First-principles data

According to hybrid DFT (HSE06), Ga on Mg's site next to a vacancy of Mg in MgO (Fm-3m) (charge +2, spin 3/2, about C2v symmetry, nucleus: O with 5 Mg at 2.09 to 2.20 Å, 2.97 Å from the atom with the most spin, mean of 2 alike) has a l = 1 component of the spin population in the atom's PAW sphere of 0.444 electrons.
At the hybrid DFT (HSE06) level, Hf on Ga's site next to a vacancy of Ga in beta-Ga2O3 (C2/m) (charge -1, spin 1/2, on the Ga site with 4 O at a mean 1.84 Å and the Ga site with 4 O at a mean 1.84 Å, about Cs symmetry, nucleus: O with 2 Ga at 1.98 to 1.99 Å, with the most spin) (remark: this charge is never the stable one) shows a l = 1 component of the spin population in the atom's PAW sphere of 0.734 electrons.
At the hybrid DFT (HSE06) level, Mg incorporated on the Hf sublattice (Mg_Hf) in polar orthorhombic hafnium(IV) oxide (Pca2₁) (charge -1, spin 1/2, about C1 symmetry, nucleus: O with 3 Hf at 2.05 to 2.14 Å, 2.83 Å from the atom with the most spin) (remark: this charge is never the stable one; the electron may be partly the host's own) shows a l = 1 component of the spin population in the atom's PAW sphere of 0.014 electrons.
According to hybrid DFT (HSE06), a W–O defect pair (W_Hf–Oᵢ) in ordered Hf₀.₅Zr₀.₅O₂ (Pc) (polar orthorhombic phase, Hf and Zr in alternate (001) planes, charge +1, spin 1/2, about C1 symmetry, nucleus: O with 1 W at 1.95 Å, 1 O at 1.97 Å and 2 Zr at 2.31 to 2.53 Å, part of the defect and with the most spin) (remark: this charge is never the stable one) has a l = 1 component of the spin population in the atom's PAW sphere of 0.523 electrons.
According to hybrid DFT (HSE06), Rh on Si's site in beta-Si3N4 (P63/m) (charge -2, spin 3/2, about Cs symmetry, nucleus: N with 2 Si at 1.64 Å and 1 Rh at 2.04 Å, 2.04 Å from the atom with the most spin, mean of 2 alike) has a l = 1 component of the spin population in the atom's PAW sphere of 0.066 electrons.
At the hybrid DFT (HSE06) level, a La–Y defect pair (La_Al–Y_Al) in alpha-aluminum(III) oxide (charge +2, spin 1, about C1 symmetry, nucleus: O with 3 Al at 1.88 to 1.97 Å, 1 O at 2.14 Å and 1 Y at 2.52 Å, 7.27 Å from the atom with the most spin) shows a l = 1 component of the spin population in the atom's PAW sphere of 0.435 electrons.
According to hybrid DFT (HSE06), a C–Ga defect pair (C_O–Ga_Zr) in m-zirconium(IV) oxide (charge +2, spin 1/2, on the O site with 3 Zr at a mean 2.09 Å, about C1 symmetry, nucleus: O with 1 C at 1.34 Å and 2 Zr at 2.18 to 2.22 Å, 1.34 Å from the atom with the most spin) has a l = 1 component of the spin population in the atom's PAW sphere of 0.054 electrons.
According to hybrid DFT (HSE06), N on O's site next to Zn on In's site in bixbyite In2O3 (Ia-3) (charge -1, spin 1/2, on the In site with 6 O at a mean 2.19 Å, about C1 symmetry, nucleus: N with 3 In at 2.11 to 2.16 Å, part of the defect and with the most spin) has a l = 1 component of the spin population in the atom's PAW sphere of 0.558 electrons.
At the hybrid DFT (HSE06) level, Ge on Al's site next to Hf on Al's site in wurtzite AlN (P63mc) (charge -1, spin 1/2, about Cs symmetry, nucleus: N with 4 Al at 1.89 to 1.91 Å, 3.5 Å from the atom with the most spin, mean of 2 alike) shows a l = 1 component of the spin population in the atom's PAW sphere of 0.006 electrons.
According to hybrid DFT (HSE06), an Al–N defect pair (Al_B–N_B) in h-boron nitride (P6₃/mmc) (at the measured lattice, charge +1, spin 1/2, about C1 symmetry, nucleus: N with 3 N at 1.34 to 1.40 Å, part of the defect and with the most spin) has a l = 1 component of the spin population in the atom's PAW sphere of 0.366 electrons.
At the hybrid DFT (HSE06) level, Cu on Zn's site next to N on O's site in wurtzite ZnO (P63mc) (charge -1, spin 1/2, about C3v symmetry, nucleus: O with 4 Zn at 1.95 to 2.03 Å, 4.91 Å from the atom with the most spin, mean of 3 alike) shows a l = 1 component of the spin population in the atom's PAW sphere of 0.004 electrons.
According to hybrid DFT (HSE06), a N–vacancy defect pair (N_O–V_Y) in cubic yttrium sesquioxide (Ia3̄) (charge 0, spin 1, on the Y site with 6 O at a mean 2.28 Å, about C1 symmetry, nucleus: O with 1 N at 1.26 Å and 2 Y at 2.61 to 2.63 Å, 1.26 Å from the atom with the most spin) has a l = 1 component of the spin population in the atom's PAW sphere of 0.428 electrons.